DFT results

TiO₂(001) (anatase, hydroxylated, terminal OH at 4.7 nm⁻²), O atom (in C6H15O3Ti; bonded to C and Ti, and to Ti of the surface) of the adsorbed product of the step O-Ti(OiPr)3* + H2O → O-Ti(OH)(OiPr)2* + iPrOH (earlier: Ti(OiPr)4 binds at O-H and loses OiPr as iPrOH), θ = 0.78 nm⁻²
functional: PBEsol ΔSCF on r2SCAN+rVV10 geometries
remark: not checked against measurements; the real surface's full reconstruction is left out; the product may have lower forms
core-level O 1s binding-energy shift (relative to O bonded to C and Ti in gaseous Ti(OiPr)4): 0.36 eV

amorphous SiO2 with 2.1 OSiMe3 and 2.1 OH per nm², O atom (in C5H10O2; bonded to C, and to Si of the surface) of reacted tBuCOOH (turned into C6H13O2 (with CH3 from the slab, on Si)), coverage 0.69 per nm²
functional: PBEsol ΔSCF on r2SCAN+rVV10 geometries
remark: not checked against measurements; one small patch, and a learned potential made the glass; the surface is metastable, as it has a lower form; other products may be lower
core-level O 1s binding-energy shift (relative to O bonded to C in gaseous tBuCOOH): -1.52 eV

monoclinic hafnia, complex of a Lu atom occupying a Hf lattice site and a Zr atom occupying a Hf lattice site (Lu_Hf–Zr_Hf), charge -1, atom: O with 1 Zr at 2.00 Å, 1 Hf at 2.09 Å and 1 Lu at 2.15 Å, 2.0 Å from the defect
functional: r2SCAN ΔSCF
remark: such values missed their lab check
core-level O 1s binding-energy shift (relative to the same site in the perfect crystal): -0.52 eV
core-level O 1s binding-energy shift (relative to the mean over O's sites in the perfect crystal): -0.77 eV
initial-state part of the O 1s shift (relative to the same site in the perfect crystal): -0.49 eV
final-state (screening) part of the O 1s shift (relative to the same site in the perfect crystal): -0.03 eV

alpha-Al2O3 in R-3c, C on O's site next to Hf on Al's site, charge +1, atom: O with 3 Al at 1.81 to 2.12 Å and 1 Hf at 1.97 Å, 2.0 Å from the defect
functional: HSE06 ΔSCF on r2SCAN geometries
remark: such values missed their lab check
core-level O 1s binding-energy shift (relative to the perfect crystal): 0.32 eV

amorphous mixed oxide of indium, gallium and zinc in the atomic proportions 1:2:1, O atom (neighbours Ga at 1.95 Å (which has 4 O), Ga at 1.95 Å (4 O), In at 2.25 Å (5 O), Zn at 2.32 Å (4 O); 1.58 Å from the defect) at an O vacancy (charge +2; the missing O was bonded to 1 In, 1 Ga and 1 Zn; nearest metals Ga at 1.9 Å, Zn at 2.1 Å, In at 3.0 Å, In at 3.1 Å and In at 3.4 Å)
functional: HSE06 ΔSCF on r2SCAN geometries
remark: not checked against measurements; a learned potential made the glass; the structure isn't a minimum in HSE06; includes a lasting rearrangement of the glass; without the cell's charged background, about 0.2 eV higher per unit of positive charge
core-level O 1s binding-energy shift (relative to its element's mean in the defect-free film): 1.10 eV

hexagonal La2O3 in P-3m1, Al on La's site next to Zr on La's site, charge +1, atom: O with 1 Al at 1.80 Å, 1 Zr at 2.14 Å and 2 La at 2.47 Å, 1.8 Å from the defect
functional: r2SCAN ΔSCF
remark: such values missed their lab check
core-level O 1s binding-energy shift (relative to the same site in the perfect crystal): 0.88 eV
core-level O 1s binding-energy shift (relative to the mean over O's sites in the perfect crystal): 1.01 eV
initial-state part of the O 1s shift (relative to the same site in the perfect crystal): 0.42 eV
final-state (screening) part of the O 1s shift (relative to the same site in the perfect crystal): 0.46 eV

monoclinic-phase (001) HfO₂ on top of a-SiO₂, O atom (bonded to 2 Hf at 1.90 to 1.99 Å with an angle of 116°; 3.6 Å from the defect's centre; 0.2 Å into the monoclinic HfO2 from the interface) at Y on Hf's site (charge -1; 0.9 Å into the monoclinic HfO2 from the interface) in a stack
functional: HSE06 ΔSCF
remark: atoms' shifts narrowly missed their lab check; one small model of the interface
core-level O 1s binding-energy shift (relative to the mean line inside the monoclinic HfO2 without the defect): -1.30 eV

amorphous mixed oxide of indium, gallium and zinc in the atomic proportions 3:1:1, O atom (of a hydroxyl; neighbours Ga at 1.88 Å (which has 4 O), Ga at 2.02 Å (5 O); H at 0.975 Å; 0.97 Å from the defect) at interstitial H (charge -1; as a hydroxyl; nearest metals Ga at 2.4 Å, Ga at 2.4 Å, In at 3.0 Å, In at 3.0 Å and Zn at 3.3 Å)
functional: LAK ΔSCF on r2SCAN geometries
remark: a learned potential made the glass; metals trap two of the electrons, and in HSE06 such forms are almost never as stable as charge +1; includes a lasting rearrangement of the glass; without the cell's charged background, about 0.2 eV higher per unit of positive charge
core-level O 1s binding-energy shift (relative to its element's mean in the defect-free film): 1.29 eV

amorphous mixed oxide of indium, gallium and zinc in the atomic proportions 1:3:6, O atom (neighbours Ga at 1.85 Å (which has 4 O), Zn at 1.97 Å (3 O), Zn at 2.04 Å (5 O), Zn at 2.21 Å (4 O); 2.92 Å from the defect) at an O vacancy (charge 0; the missing O was bonded to 1 Ga and 3 Zn; nearest metals Ga at 1.6 Å, Zn at 1.6 Å, Zn at 2.1 Å, Zn at 2.4 Å and Ga at 3.4 Å)
functional: r2SCAN ΔSCF
remark: not checked against measurements; a learned potential made the glass
core-level O 1s binding-energy shift (relative to its element's mean in the defect-free film): 0.04 eV

Si(111) with an overlayer of SiO₂ (model 2), O atom (bonded to 3 Si at 1.75 to 1.89 Å; 1.8 Å from the defect's centre; 1.4 Å into the amorphous SiO2 from the interface) at a Si dangling bond (backed by three O) (charge +1; 1.0 Å into the amorphous SiO2 from the interface) in a stack
functional: HSE06 ΔSCF
remark: atoms' shifts narrowly missed their lab check; one small model of the interface
core-level O 1s binding-energy shift (relative to the mean line inside the amorphous SiO2 without the defect): 1.70 eV

(110) silicon with HfO₂ over an interlayer of SiO₂, O atom (bonded to 1 H at 1.00 Å, 1 Si at 1.70 Å and 1 Hf at 2.26 Å; bonded to the added H; at the SiO2/HfO2 interface nearest the channel's lower face) at interstitial H (charge +1; 0.2 Å into the amorphous SiO2 from the SiO2/HfO2 interface nearest the channel's lower face) in a stack
functional: r2SCAN ΔSCF on HSE06 geometries
remark: atoms' shifts narrowly missed their lab check; one small model of the interface
core-level O 1s binding-energy shift (relative to the same atom without the defect): 1.94 eV

amorphous SiO₂/amorphous InGaZnO₄ heterostructure, O atom (bonded to 1 H at 0.97 Å, 1 Zn at 2.11 Å and 2 In at 2.20 to 2.42 Å; bonded to the added H; 2.0 Å into the amorphous InGaZnO4 from the interface) at an O vacancy with added H and F (charge +2; 2.9 Å into the amorphous InGaZnO4 from the interface) in a stack
functional: HSE06 ΔSCF
remark: atoms' shifts narrowly missed their lab check; one small model of the interface; includes a wider rearrangement of the stack
core-level O 1s binding-energy shift (relative to the mean line inside the amorphous InGaZnO4 without the defect): 1.63 eV